Simulation summary

| Compound | Symmetry | System | Functional | Remark | Result |
|---|---|---|---|---|---|
| La6AlSb2 | P-62m, hexagonal | - | HSE06 | doubtful: it includes the strain energy of another functional's geometry | E_form -0.79 eV/atom |
| Hf2V2C3 | C2/m, monoclinic | (001) facet, 10.0 Å thin film | HSE06 | doubtful: it includes the strain energy of another functional's geometry | surface energy per unit area 2.16 J/m2 |
| Sc2Co3Cu3Au | Cm, monoclinic | - | MACE-MPA-0 (machine-learned potential) | - | atomic volume 14.1 A^3/atom |
| W2Mo | I4/mmm, tetragonal | (101) facet, 11.9 Å thin film | r2SCAN+SOC | - | theoretical energy band gap 0.00 eV |